Computed values

r2SCAN gives a (11-20)-oriented Zn$_{2}$BeS$_{2}$Se surface [#156] (5.6 Å film) an E$_{surf}$ of 0.46 J/m². PBEsol gives VNbN2 [P-6m2] a computed bandgap of 0.00 eV.